{"formula": "breaking of the Ga-As bond in a cluster model of GaAs, GaCl2(H2O)-AsH2, on reaction with HBr in the aqueous phase", "case": "explicit solvation by 3 further H2O, 1 mol/L etchant with its constituents already together, a pathway other than the lowest identified, initiated by coordination of the new group to the metal", "xc": "ωB97M-V/C-PCM//B3LYP-D4", "remark": "this method missed its lab check; the metal has fewer neighbors than in many solids, so may react far more easily than its film; the metal may hold too few waters; ωB97M-V's barriers on metals are below measured ones", "Gibbs free energy of activation ΔG‡ at 25 °C for the greatest climb from the reactants or any previously reached minimum [kJ mol⁻¹]": 56.3}
{"formula": "quartz (SiO2)", "sg": "#154", "case": "O vacancy complexed with S replacing O, charge +1, spin 1/2, about C1 symmetry, nucleus: Si with 2 O at 1.61 to 1.63 Å and 1 S at 2.10 Å, with the most spin", "xc": "r2SCAN on HSE06 geometries", "remark": "this charge is never the stable one", "net spin within the atom's Voronoi cell [electrons]": 0.661}